interstitial O at the Σ7 (321)[-111] symmetric tilt grain boundary in CsCl-type RuAl, 1.0 solute atoms per nm² by PBEsol + Landauer transport (remark: the same calculation in r2SCAN missed its lab check on pure metals' clean boundaries; may not be converged) → solute-induced increase in specific grain boundary resistance 0.020 fΩ m², resistance-area product 1.08 fΩ m², mean electron reflectance 59.7 %, Landauer conductance divided by cross-sectional area 0.5506 ×10¹⁵ S/m²
Ni replacing Si at a (011) twin boundary in NiSi (MnP-type), 1.51 solute atoms per nm² by r2SCAN + Landauer transport (remark: this method missed its lab check on pure metals' clean boundaries; the solute hardly binds there; the solute's site lies off the boundary plane; may not be converged) → solute-induced increase in specific grain boundary resistance 0.23 fΩ m², resistance-area product 2.07 fΩ m², mean electron reflectance 53.8 %, Landauer conductance divided by cross-sectional area 0.2602 ×10¹⁵ S/m²
Cu substituting for Ni at the Σ3 (111)[1-10] symmetric tilt grain boundary in CsCl-type NiAl, 3.52 solute atoms per nm² by r2SCAN + Landauer transport (remark: this method missed its lab check on pure metals' clean boundaries; may not be converged) → solute-induced increase in specific grain boundary resistance 0.037 fΩ m², resistance-area product 0.737 fΩ m², mean electron reflectance 44.3 %, Landauer conductance divided by cross-sectional area 0.6014 ×10¹⁵ S/m²
W at the Σ5 (310)[001] symmetric tilt grain boundary in bcc Mo, substituting for Mo, 6.37 solute atoms per nm² by LAK + Landauer transport (remark: the same calculation in r2SCAN missed its lab check on pure metals' clean boundaries; the solute hardly binds there; the solute's site lies off the boundary plane; may not be converged) → solute-induced increase in specific grain boundary resistance 0.047 fΩ m², resistance-area product 0.750 fΩ m², mean electron reflectance 47.1 %, Landauer conductance divided by cross-sectional area 0.6273 ×10¹⁵ S/m²
W solute at the Σ7(0001) twist GB in hcp Ru, substituting for Ru, 2.26 solute atoms per nm² by PBEsol + Landauer transport (remark: the same calculation in r2SCAN missed its lab check on pure metals' clean boundaries; may not be converged) → solute-induced increase in specific grain boundary resistance 0.056 fΩ m², resistance-area product 0.681 fΩ m², mean electron reflectance 53.3 %, Landauer conductance divided by cross-sectional area 0.7826 ×10¹⁵ S/m²
S at the Σ5 (210)[001] symmetric tilt grain boundary in fcc Ir, substituting for Ir, 3.03 solute atoms per nm² by PBEsol + Landauer transport (remark: the same calculation in r2SCAN missed its lab check on pure metals' clean boundaries; the solute changed the boundary's structure; may not be converged) → solute-induced increase in specific grain boundary resistance 0.324 fΩ m², resistance-area product 0.772 fΩ m², mean electron reflectance 61.4 %, Landauer conductance divided by cross-sectional area 0.7955 ×10¹⁵ S/m²
Co-on-Mo substitutional defect at a C11b MoSi2 (112)/[1-10] symmetric tilt boundary, 2.44 solute atoms per nm² by PBEsol + Landauer transport (remark: the same calculation in r2SCAN missed its lab check on pure metals' clean boundaries; the functionals differ widely on the added resistance; may not be converged; sensitive to the cell, as the crystal has few channels) → solute-induced increase in specific grain boundary resistance 0.4 fΩ m², resistance-area product 14.1 fΩ m², mean electron reflectance 67.1 %, Landauer conductance divided by cross-sectional area 0.04746 ×10¹⁵ S/m²
Cu substituting for Al at the Σ5 (310)[001] symmetric tilt grain boundary in L12 Al3Sc, 0.95 solute atoms per nm² by r2SCAN + Landauer transport (remark: this method missed its lab check on pure metals' clean boundaries; may not be converged) → solute-induced increase in specific grain boundary resistance 0.030 fΩ m², resistance-area product 1.82 fΩ m², mean electron reflectance 51.3 %, Landauer conductance divided by cross-sectional area 0.2817 ×10¹⁵ S/m²
Ti substituting for Si at the asymmetric 82° grain boundary (-1 3 -2)/(-1 0 1) in C54 TiSi2, lowest arrangement found, 9.93 antisite atoms per nm², with a the shortest axis and c the longest by r2SCAN + Landauer transport (remark: this method missed its lab check on pure metals' clean boundaries; includes any change in the boundary's own structure; a lower structure may exist; may depend on the cell's size) → solute-induced increase in specific grain boundary resistance 1.35 fΩ m²
fcc Rh Σ11 (113)[1-10] symmetric tilt GB with Mn at the boundary, substituting for Rh, 1.19 solute atoms per nm² by r2SCAN + Landauer transport (remark: this method missed its lab check on pure metals' clean boundaries; what a magnetic solute adds depends strongly on the functional; may not be converged) → solute-induced increase in specific grain boundary resistance 0.037 fΩ m², resistance-area product 0.231 fΩ m², mean electron reflectance 35.3 %, Landauer conductance divided by cross-sectional area 1.528 ×10¹⁵ S/m²
Ti-doped Σ5 (310)[001] symmetric tilt grain boundary in fcc Cu, substituting for Cu, 4.95 solute atoms per nm² by LAK + Landauer transport (remark: the same calculation in r2SCAN missed its lab check on pure metals' clean boundaries; may not be converged) → solute-induced increase in specific grain boundary resistance 0.401 fΩ m², resistance-area product 0.558 fΩ m², mean electron reflectance 38.9 %, Landauer conductance divided by cross-sectional area 0.6974 ×10¹⁵ S/m²
C at the 52.2° Σ75 (3 -4 0)/(2 -11 10) asymmetric GB in bcc W, lowest arrangement found, 2.66 solute atoms per nm² by LAK + Landauer transport (remark: the same calculation in r2SCAN missed its lab check on pure metals' clean boundaries) → solute-induced increase in specific grain boundary resistance -0.096 fΩ m², resistance-area product 1.91 fΩ m², R̄ (incident from (3 -4 0) grain) 57.6 %, R̄ (incident from (2 -11 10) grain) 57.4 %, Landauer conductance divided by cross-sectional area 0.3012 ×10¹⁵ S/m²
H at the asymmetric 31° grain boundary (-5 -3 4)/(-3 2 1) in θ-CuAl2, lowest arrangement found, 3.63 solute atoms per nm² by r2SCAN + Landauer transport (remark: this method missed its lab check on pure metals' clean boundaries) → solute-induced increase in specific grain boundary resistance 0.184 fΩ m², resistance-area product 1.18 fΩ m², R̄ (incident from (-5 -3 4) grain) 53.6 %, R̄ (incident from (-3 2 1) grain) 52.1 %, Landauer conductance divided by cross-sectional area 0.4465 ×10¹⁵ S/m²
interstitial O at the Σ11 (113)[1-10] symmetric tilt grain boundary in fluorite CoSi2, 1.07 solute atoms per nm² by PBEsol + Landauer transport (remark: the same calculation in r2SCAN missed its lab check on pure metals' clean boundaries; may not be converged) → solute-induced increase in specific grain boundary resistance 0.14 fΩ m², resistance-area product 2.01 fΩ m², mean electron reflectance 62.0 %, Landauer conductance divided by cross-sectional area 0.3080 ×10¹⁵ S/m²